According to PBEsol, cubic LaLi2In in Fm-3m, no. 225 (at 2 GPa) has a DOS within ~0.2 eV of EF of 0.262 states/eV per atom and an average Fermi velocity of 3.765 10⁵ m/s.

At the PBEsol level, R8 Sn shows a DOS within ~0.2 eV of EF of 0.217 states/eV per atom and a ΔE vs. the cubic diamond phase of 42.27 meV/atom.

At the LAK level, tetragonal BaPd2P2 in P4/mmm, no. 123 (cell parameters taken from BaPd2As2) (remark: doubtful) shows a DOS within ~0.2 eV of EF of 0.215 states/eV per atom.

According to r2SCAN, monoclinic MnSbSe2I in C2/m, no. 12 (AFM, alternating (001) planes) has a theoretical density of 5.508 g cm⁻³ and a mean nearest-neighbour distance of 2.691 Å.

At the LDA level, rhombohedral ordered Sn0.3Si0.7 in R3m, no. 160 shows a volume of 23.2 A^3/atom.

At the r2SCAN level, rhombohedral ScYO3 in R-3c, no. 167 shows a volume of 14.0 A^3/atom.

According to CHGNet 0.3.0 (machine-learned potential), tetragonal Ba2BiSbO6 in P4/mmm, no. 123 has a second-order elastic constant C44 of 17.90 GPa, a νH of 0.373, a longitudinal acoustic velocity (polycrystalline average) of 4.998 km s⁻¹, a speed of sound (shear waves, polycrystal) of 2.246 km s⁻¹ and a Debye temperature from elastic wave velocities of 295.3 K.

According to LDA, CdZnPF in P-6m2 has a formation energy of -0.92 eV atom⁻¹.

At the HSE06 level, orthorhombic ordered SnS0.125Te0.875 in Pmmm, no. 47 (remark: doubtful: the step to a band edge, which was taken from another method's bands, may not hold here) shows a calculated VBM–CBM gap of 0.00 eV.

According to r2SCAN, trigonal HfSnS4 in P-3m1, no. 164 ([11-20] axis strained uniaxially by +0.8%) has an orientationally averaged effective hole mass (harmonic average) of 0.916 m0.

According to PBE, monoclinic Nb2W2S5TeSe2 in Pm, no. 6 ([010], [100] shear strain component = +3.38%) has a calculated VBM–CBM gap of 0.00 eV.

According to PBE, trigonal SnNbGe2 in P3m1, no. 156 has a volume of 27.9 A^3/atom.

At the PBEsol level, a freestanding sheet of ScSbSeTe2 (biaxially strained in plane by +1.2%) (remark: doubtful) shows an E_vac − E_CBM of 5.05 eV.

At the optB88-vdW level, HfZrN2 in P4/mmm (+1.6% biaxial strain in the (001) plane) shows a DOS within ~0.2 eV of EF of 0.320 states/eV per atom and an average Fermi velocity of 9.816 10⁵ m/s.

At the LDA level, perovskite YGaO3 in Pnma, no. 62 shows a conduction-band effective mass of 0.47 m0.

According to PBEsol, thortveitite-type Mg2As2O7 in C2/m has an orientationally averaged effective hole mass (harmonic average) of 1.323 m0.

At the r2SCAN level, trigonal In2NP in P3m1, no. 156 (biaxially strained by +0.8% in the (10-10) plane) shows a DOS within ~0.2 eV of EF of 0.100 states/eV per atom, an E_strain of 1.177 meV/atom and an avg. in-plane stress (+ = tension) of 1.230 GPa.

At the mBJ level, tetragonal VF2 in P4_2/mnm, no. 136 (+1% (001) biaxial strain, out-of-plane dimension fixed) shows a magnetic moment per atom of 1.00 Bohr magnetons per atom.

According to LDA, cubic Ba2FeI6 in Fm-3m, no. 225 (remark: doubtful) has a theoretical density of 5.880 g cm⁻³, a mean nearest-neighbour distance of 2.935 Å, an a-axis length of 10.72 Å and an average nearest-neighbor distance at the 12-coordinate Ba site of 3.792 Å.

At the PBE0+D3(BJ)-ATM level, orthorhombic Mg3HgSTe3 in Pmm2, no. 25 ([100] axis strained uniaxially by -0.5%) shows a calculated minimum vertical band gap of 2.616 eV.

At the PBE level, trigonal Sn3C3Si2 in P3m1, no. 156 shows a formation energy of 0.60 eV atom⁻¹.

At the MS2 level, Ti3AlB in Pm-3m shows a DOS within ~0.2 eV of EF of 0.570 states/eV per atom.

According to HSE06, monoclinic SiBr3 in C2/m, no. 12 ([100], [010] shear strain component = +3.38%) has a calculated VBM–CBM gap of 5.11 eV.

According to WC, hexagonal Sc2GaP3 in P-6m2, no. 187 has a DOS within ~0.2 eV of EF of 0.238 states/eV per atom.